Calculated properties

formula, symmetry, theory, result, measured
ZrRu2Si2, "I4/mmm, tetragonal", r2SCAN, density 7.48 g/cm³; energy above competing phases 26 meV/atom; cohesive energy 6.36 eV/atom; states at Fermi level 0.32 per eV per atom, -
Fe2IrPt, "I4/mmm, tetragonal", r2SCAN, density 15.24 g/cm³; energy above competing phases 5 meV/atom; cohesive energy 5.80 eV/atom; states at Fermi level 0.51 per eV per atom, -
SrHCl, "P4/nmm, tetragonal", r2SCAN+D3, density 3.58 g/cm³; energy above competing phases -55 meV/atom, "density = 3.48 g/cm³ (PbClF type, 298 K)"
KNaTe, "P4/nmm, tetragonal", r2SCAN+rVV10, density 3.07 g/cm³; energy above competing phases 12 meV/atom; cohesive energy 2.71 eV/atom, -
TiIn, "P4/mmm, tetragonal", r2SCAN, density 7.13 g/cm³; cohesive energy 3.80 eV/atom, -
TiMoReAl, "F-43m, cubic", PBE, density 9.79 g/cm³; energy above competing phases 257 meV/atom; cohesive energy 5.79 eV/atom; states at Fermi level 1.30 per eV per atom, -
Y2SnTe, "P4/mmm, tetragonal", r2SCAN, density 5.90 g/cm³; energy above competing phases 21 meV/atom; cohesive energy 4.70 eV/atom; states at Fermi level 0.24 per eV per atom, -
RbYO2, "R-3m, rhombohedral", r2SCAN, density 5.02 g/cm³; energy above competing phases -115 meV/atom; cohesive energy 5.59 eV/atom, -
SrBiO2Br, "Cmcm, orthorhombic", r2SCAN+rVV10, density 6.56 g/cm³; energy above competing phases -81 meV/atom; cohesive energy 4.52 eV/atom, -
Na3BiO4, "P2/c, monoclinic", r2SCAN, density 5.48 g/cm³; energy above competing phases -74 meV/atom; cohesive energy 3.64 eV/atom, -
ZrTi2H4, "Fd-3m, cubic", r2SCAN, density 4.73 g/cm³; energy above competing phases -20 meV/atom; cohesive energy 4.02 eV/atom; states at Fermi level 0.05 per eV per atom, -
NaCuTe, "P21/m, monoclinic", r2SCAN+rVV10, density 5.36 g/cm³; cohesive energy 3.16 eV/atom, -